According to HSE06, an O vacancy near the interface of orthorhombic Hf0.5Zr0.5O2(100) on amorphous SiO2 (2-coordinated site (all Si) in amorphous SiO2, 2.1 Å away from interface 2) (remark: one site in one model; a metastable level; not converged with the cell's size; this method missed its lab check; includes rebonding) has a vertical level above valence band of orthorhombic Hf0.5Zr0.5O2 (charge +2 to +1) of 5.47 eV, a Franck-Condon shift in the final state of the +2 → +1 charge transition of 3.11 eV and a ΔQ (+2/+1) of 18.7 amu^½ Å.